- As in place of one Co atom 0.1 Å below the Co/Si-terminated CoSi(100) surface: r2SCAN+rVV10 on rescaled rev-vdW-DF2 geometries (remark: the same calculation in rev-vdW-DF2 missed its lab check on pure metals; the slab may have a lower magnetic state; the clean slab may be magnetic; metastable, as the impurity lies lower away from the site) substitution energy (As taken from gaseous AsH3 minus 3/2 H2, Co returned to ferromagnetic solid Co) -0.38 eV
- F substituting for one Mo atom at a depth of 4.6 Å in Si-terminated hexagonal MoSi2(10-11), F displaced from the lattice site after relaxation: BEEF-vdW on rescaled rev-vdW-DF2 geometries (remark: the same calculation in rev-vdW-DF2 missed its lab check on pure metals) substitution energy (F taken from gaseous HF minus ½ H2, Mo returned to solid Mo) 3.94 eV
- Br substituting for one Ni atom at a depth of 5.0 Å in Ni/Si-terminated NiSi(010), indexed with b < a < c: BEEF-vdW on rescaled rev-vdW-DF2 geometries (remark: the same calculation in rev-vdW-DF2 missed its lab check on pure metals; metastable, as a structure with a displaced host atom lies lower) substitution energy (Br taken from gaseous HBr minus ½ H2, Ni returned to ferromagnetic solid Ni) 5.70 eV
- substitutional F on one Si site 0.5 Å below the Si-terminated (112) surface of tetragonal WSi2, F displaced from the lattice site after relaxation: r2SCAN+rVV10 on rescaled rev-vdW-DF2 geometries (remark: the same calculation in rev-vdW-DF2 missed its lab check on pure metals; a whole plane shifted sideways, so it may depend on the slab's size; metastable, as the impurity lies lower away from the site) substitution energy (F taken from gaseous HF minus ½ H2, Si returned to solid Si) -0.23 eV, segregation energy (from the like site 4.4 Å deep, negative if this site is favored) -3.72 eV
- Si_Sc in Al3Sc(111) (Al/Sc-terminated, site depth 0.2 Å): RPBE on rescaled rev-vdW-DF2 geometries (remark: the same calculation in rev-vdW-DF2 missed its lab check on pure metals) substitution energy (Si taken from solid Si, Sc returned to solid Sc) 2.24 eV, segregation energy (from the like site 4.9 Å deep, negative if this site is favored) -0.71 eV
- S in place of one Rh atom 1.8 Å below the Rh(100) surface, S relaxes off the site: BEEF-vdW on rescaled rev-vdW-DF2 geometries (remark: the same calculation in rev-vdW-DF2 missed its lab check on pure metals; metastable, as the impurity lies over 1 eV lower away from the site) substitution energy (S taken from gaseous H2S minus H2, Rh returned to solid Rh) 0.25 eV, segregation energy (from the like site 3.7 Å deep, negative if this site is favored) -0.98 eV
- Zn-substituted θ-CuAl2(001) (Al-terminated, one Al → Zn, site depth 2.3 Å): BEEF-vdW on rescaled rev-vdW-DF2 geometries (remark: the same calculation in rev-vdW-DF2 missed its lab check on pure metals; run without spin, though it may be magnetic) substitution energy (Zn taken from solid Zn, Al returned to solid Al) 0.24 eV, segregation energy (from the like site 4.7 Å deep, negative if this site is favored) 0.00 eV
- F in place of one Ni atom in the top plane of the ferromagnetic Ni(111) surface, F displaced from the lattice site after relaxation: RPBE on rescaled rev-vdW-DF2 geometries (remark: the same calculation in rev-vdW-DF2 missed its lab check on pure metals) substitution energy (F taken from gaseous HF minus ½ H2, Ni returned to ferromagnetic solid Ni) 0.68 eV, segregation energy (from the like site 4.0 Å deep, negative if this site is favored) -2.59 eV
- substitutional Rh on the Ta site in amorphous Ru50Ta50, averaged over sites: RPBE on r2SCAN geometries (remark: not checked against measurements; a learned potential made the glass; only 2 sites gave a value) substitution energy (against bulk Rh and bulk Ta) -0.11 eV
- P in place of one Si atom 1.9 Å below the Si-terminated TaSi2(10-12) surface: r2SCAN+rVV10 on rescaled rev-vdW-DF2 geometries (remark: the same calculation in rev-vdW-DF2 missed its lab check on pure metals) substitution energy (P taken from gaseous PH3 minus 3/2 H2, Si returned to solid Si) -0.47 eV, segregation energy (from the like site 4.2 Å deep, negative if this site is favored) -0.23 eV
- As-doped Ir(100) (one substitutional dopant, site 1.8 Å below the surface): RPBE on rescaled rev-vdW-DF2 geometries (remark: the same calculation in rev-vdW-DF2 missed its lab check on pure metals; the real surface reconstructs, unlike this one; metastable, as a structure with a displaced host atom lies lower) substitution energy (As taken from gaseous AsH3 minus 3/2 H2, Ir returned to solid Ir) 1.00 eV, segregation energy (from the like site 3.8 Å deep, negative if this site is favored) -0.18 eV
- P-doped Mo(111) (one substitutional dopant, site 5.2 Å below the surface): RPBE on rescaled rev-vdW-DF2 geometries (remark: the same calculation in rev-vdW-DF2 missed its lab check on pure metals) substitution energy (P taken from gaseous PH3 minus 3/2 H2, Mo returned to solid Mo) 0.54 eV
- Zn in place of one Al atom 4.4 Å below the Al/Ir-terminated IrAl(110) surface: rev-vdW-DF2 (remark: this method missed its lab check on pure metals) substitution energy (Zn taken from solid Zn, Al returned to solid Al) 1.35 eV
- Ru in place of one Si atom in the top plane of the Ru/Si-terminated CsCl-type RuSi(110) surface: r2SCAN+rVV10 on rescaled rev-vdW-DF2 geometries (remark: the same calculation in rev-vdW-DF2 missed its lab check on pure metals) substitution energy (Ru taken from solid Ru, Si returned to solid Si) 2.61 eV, segregation energy (from the like site 4.2 Å deep, negative if this site is favored) -0.48 eV
- Cl in place of one Si atom 3.1 Å below the Si-terminated C54-TiSi2(111) surface, axes a < b < c: rev-vdW-DF2 (remark: this method missed its lab check on pure metals; the clean surface is partly reconstructed) substitution energy (Cl taken from gaseous HCl minus ½ H2, Si returned to solid Si) 1.85 eV, segregation energy (from the like site 4.4 Å deep, negative if this site is favored) -0.07 eV
- C in place of one Si atom 2.7 Å below the Si-terminated IrSi(011) surface, axes b < a < c, C relaxes off the site: rev-vdW-DF2 (remark: this method missed its lab check on pure metals) substitution energy (C taken from gaseous CH4 minus 2 H2, Si returned to solid Si) 4.29 eV, segregation energy (from the like site 4.5 Å deep, negative if this site is favored) -0.68 eV
- Hf_Si defect in the topmost plane of the Si-terminated (111) surface of CoSi2: RPBE on rescaled rev-vdW-DF2 geometries (remark: the same calculation in rev-vdW-DF2 missed its lab check on pure metals; the thin clean slab is slightly more stable with its upper planes slid) substitution energy (Hf taken from solid Hf, Si returned to solid Si) 0.28 eV, segregation energy (from the like site 6.1 Å deep, negative if this site is favored) -0.15 eV
- substitutional O at the Nb site 3.3 Å below the Si-terminated NbSi2(10-12) surface, O displaced from the lattice site after relaxation: BEEF-vdW on rescaled rev-vdW-DF2 geometries (remark: the same calculation in rev-vdW-DF2 missed its lab check on pure metals) substitution energy (O taken from gaseous H2O minus H2, Nb returned to solid Nb) 3.95 eV, segregation energy (from the like site 4.1 Å deep, negative if this site is favored) -0.44 eV
- Pt in place of one Ru atom 4.2 Å below the Ru(0001) surface: r2SCAN+rVV10 on rescaled rev-vdW-DF2 geometries (remark: the same calculation in rev-vdW-DF2 missed its lab check on pure metals) substitution energy (Pt taken from solid Pt, Ru returned to solid Ru) -0.08 eV
- (111) face of copper with one tungsten atom incorporated substitutionally in its first atomic layer: rev-vdW-DF2 (remark: this method missed its lab check on pure metals) substitution energy (W taken from solid W, Cu returned to solid Cu) 2.75 eV, segregation energy (from the like site 4.1 Å deep, negative if this site is favored) 0.59 eV
- substitutional P at the Ru site 4.3 Å below the Al-terminated RuAl(100) surface: r2SCAN+rVV10 on rescaled rev-vdW-DF2 geometries (remark: the same calculation in rev-vdW-DF2 missed its lab check on pure metals) substitution energy (P taken from gaseous PH3 minus 3/2 H2, Ru returned to solid Ru) 0.87 eV
- substitutional Sb on the Rh site 0.8 Å below the Si-terminated (011) surface of MnP-type RhSi, shortest axis b, longest axis c, antimony relaxes out of the lattice site: BEEF-vdW on rescaled rev-vdW-DF2 geometries (remark: the same calculation in rev-vdW-DF2 missed its lab check on pure metals) substitution energy (Sb taken from gaseous SbH3 minus 3/2 H2, Rh returned to solid Rh) 0.33 eV
- Cl-doped Ti(0001) (one substitutional dopant, site 4.5 Å below the surface), Cl displaced from the lattice site after relaxation: RPBE on rescaled rev-vdW-DF2 geometries (remark: the same calculation in rev-vdW-DF2 missed its lab check on pure metals; magnetic, but relaxed without spin; a whole plane shifted sideways, so it may depend on the slab's size) substitution energy (Cl taken from gaseous HCl minus ½ H2, Ti returned to solid Ti) 1.57 eV
- Mo_Si defect in the topmost plane of the Si-terminated (110) surface of Mo3Si: r2SCAN+rVV10 on rescaled rev-vdW-DF2 geometries (remark: the same calculation in rev-vdW-DF2 missed its lab check on pure metals) substitution energy (Mo taken from solid Mo, Si returned to solid Si) 2.93 eV, segregation energy (from the like site 3.2 Å deep, negative if this site is favored) 0.60 eV
- W in place of one Al atom 4.1 Å below the Al/Co-terminated CoAl(110) surface: BEEF-vdW on rescaled rev-vdW-DF2 geometries (remark: the same calculation in rev-vdW-DF2 missed its lab check on pure metals) substitution energy (W taken from solid W, Al returned to solid Al) 1.65 eV
- substitutional Mg at the Ta site 1.3 Å below the Al-terminated Al3Ta(110) surface: rev-vdW-DF2 (remark: this method missed its lab check on pure metals) substitution energy (Mg taken from solid Mg, Ta returned to solid Ta) 1.12 eV, segregation energy (from the like site 4.0 Å deep, negative if this site is favored) -0.50 eV
- oxygen substituting for a single silicon atom 3.1 Å beneath the nickel-terminated (100) surface of delta-Ni2Si, shortest axis b, longest axis c, oxygen relaxes out of the lattice site: BEEF-vdW on rescaled rev-vdW-DF2 geometries (remark: the same calculation in rev-vdW-DF2 missed its lab check on pure metals; the clean slab may be magnetic) substitution energy (O taken from gaseous H2O minus H2, Si returned to solid Si) 3.84 eV
- Ga-doped Nb(110) (one substitutional dopant, site 4.6 Å below the surface): r2SCAN+rVV10 on rescaled rev-vdW-DF2 geometries (remark: the same calculation in rev-vdW-DF2 missed its lab check on pure metals) substitution energy (Ga taken from gaseous GaH3 minus 3/2 H2, Nb returned to solid Nb) -2.45 eV
- Br-doped Pt(111) (one substitutional dopant, site 4.6 Å below the surface): BEEF-vdW on rescaled rev-vdW-DF2 geometries (remark: the same calculation in rev-vdW-DF2 missed its lab check on pure metals) substitution energy (Br taken from gaseous HBr minus ½ H2, Pt returned to solid Pt) 3.00 eV
- substitutional O at a top-layer Si site of the Si/Ti-terminated Ti5Si3(0001) surface: BEEF-vdW on rescaled rev-vdW-DF2 geometries (remark: the same calculation in rev-vdW-DF2 missed its lab check on pure metals; metastable, as the impurity lies lower away from the site) substitution energy (O taken from gaseous H2O minus H2, Si returned to solid Si) -1.14 eV, segregation energy (from the like site 5.1 Å deep, negative if this site is favored) -2.61 eV
- In on Ta's site in amorphous Ru50Ta50, mean over sites: PBEsol on r2SCAN geometries (remark: not checked against measurements; a learned potential made the glass; only 2 sites gave a value) substitution energy (against bulk In and bulk Ta) 0.79 eV
- substitutional Al on the Ta site in amorphous Cu50Ta50, averaged over sites: r²SCAN (remark: not checked against measurements; a learned potential made the glass; only 2 sites gave a value) substitution energy (against bulk Al and bulk Ta) -0.47 eV